With r²SCAN and r²SCAN+rVV10, we obtain for Se3S2 (Cc) (remark: signs depend on the cell's orientation) a Pockels coefficient (r11) of -5.55 pm/V, a Pockels coefficient (r62) of -2.91 pm/V, a Pockels coefficient (r21) of -2.05 pm/V, a Pockels coefficient (r31) of 1.43 pm/V, a Pockels coefficient (r13) of -1.18 pm/V and a Pockels coefficient (r53) of 1.14 pm/V.
With r2SCAN, we obtain for Ca2ZnSi2O7 (P-421m) (remark: signs depend on the cell's orientation) a Pockels coefficient (r41) of 0.55 pm/V and a Pockels coefficient (r63) of 0.16 pm/V.
With r2SCAN, we obtain for Ba1 Ga4 O8 Sr1 (Imm2) (remark: signs depend on the cell's orientation) a Pockels coefficient (r42) of -1.23 pm/V, a Pockels coefficient (r13) of -1.18 pm/V, a Pockels coefficient (r33) of 1.16 pm/V, a Pockels coefficient (r51) of -1.07 pm/V and a Pockels coefficient (r23) of -0.82 pm/V.
With r2SCAN, we obtain for Ba3CrO6 (Cmc21) (remark: signs depend on the cell's orientation) a Pockels coefficient (r33) of 10.7 pm/V, a Pockels coefficient (r51) of -6.35 pm/V, a Pockels coefficient (r13) of -6.23 pm/V, a Pockels coefficient (r42) of -3.37 pm/V and a Pockels coefficient (r23) of 0.54 pm/V.